First-principles data

•Si≡(Ge,O,Si) dangling bond near the interface of the HfO2/SiO2/Si0.5Ge0.5(001) stack with the Si0.5Ge0.5 strained to Si (0.4 Å into the Si0.5Ge0.5 from interface 4, the lower (001) face of Si0.5Ge0.5 against SiO2, total charge 0, reaction: Si• + H2O → Si-OH + H) was studied in LC-ωPBE (remark: one path at one site in one model; the molecule starts bonded to another atom; the released atom ends up bonded, not free; not checked against measurements), where its IS energy referenced to the separated reactants, neutral dangling bond and gas-phase H2O equals -1.21 eV.